Task: estimate the DFT-PBEsol result for tetragonal Mg$_{2}$CdZnSe$_{4}$ [P-4m2, tetragonal] ((110)-plane biaxial strain: +2%, cell clamped out of plane) (remark: without LO-TO splitting).
Answer: top zone-centre optical mode 314 cm⁻¹

Q: What does HISS give for orthorhombic Cu$_{2}$PbSeTe$_{2}$ [Cmc2$_{1}$, orthorhombic]?
A: The calculated VBM–CBM gap is 0.00 eV.